[r2SCAN meta-GGA] Ca4SeTe3 [P-4m2]: hole effective mass (harmonic mean over directions) = 1.468 m₀
[LAK] orthorhombic Se₅V₂ [Pmmn, no. 59]: net magnetic moment μ = 0.05 μB per atom
[optB88-vdW] trigonal In₈SSe₆W [P3m1, no. 156], at 0.5 GPa: density of states N(E) averaged over approximately E_F ± 0.4 eV = 0.270 states/eV per atom
[DFT (PBEsol)] orthorhombic Ge₂Pb₄SSe₄Te [Amm2, no. 38]: ΔE_f = -0.34 eV atom⁻¹